a free-standing (111) film of 2 cation layers cut from polar orthorhombic (Pca21) Hf0.5Zr0.5O2, polar axis c, Hf and Zr in alternate planes, with 4 H2O taken up on each face per 45 Å² cell
functional: r²SCAN+rVV10
remark: not checked against measurements; includes the effect of the field from its faces' net charge
surface excess energy per unit area relative to the parent crystal and gaseous H2O at 0 K, averaged over both sides: -0.272 J m-2
energy measured from the monoclinic (P21/c) bulk and a reservoir of free H2O at 0 K: -154.0 meV per cation

freestanding ZrO2 membrane with (001) faces and 6 cation layers, derived from the polar oIII polymorph (Pca2_1), polar axis c, with 1 HF taken up on each face per 27 Å² cell, faces named by its polarization as cut
functional: LDA on r²SCAN+rVV10 geometries
remark: not checked against measurements; the film left that phase as it relaxed, and what it became depends on the search
surface excess energy per unit area relative to the parent crystal and gaseous HF at 0 K, averaged over both sides: 0.087 J m-2
energy measured from the monoclinic (P21/c) bulk and a reservoir of free HF at 0 K: 64.4 meV per cation

freestanding HfO2 membrane with (011) faces and 8 cation layers, derived from the polar oIII polymorph (Pca2_1), polar axis c, with 2 × (F⁻ added on the positive face and O replaced by F on the negative face) per 37 Å² cell
functional: LDA on r²SCAN+rVV10 geometries
remark: not checked against measurements; includes the effect of the field from its faces' net charge; it may have no barrier to the lower form; only metastable
area-normalized excess energy ΔE/2A (average of both faces, relative to the crystal and free HF and H2O at 0 K): 0.814 J m-2
E_form referenced to monoclinic P21/c bulk and free molecular HF and H2O at 0 K: 284.5 meV per cation

wurtzite GaN (0001) slab model (space group P63mc, 3 cation layers, no substrate), bare, faces named by its polarization as cut
functional: r²SCAN on r²SCAN+rVV10 geometries
remark: not checked against measurements; the film left that phase as it relaxed, and what it became depends on the search
slab energy in excess of the bulk crystal divided by the total area of both surfaces: 1.924 J m-2
E − E_bulk(wurtzite, P63mc): 703.1 meV per cation
vacuum level of the positively polarized surface relative to the negatively polarized surface: 0.00 eV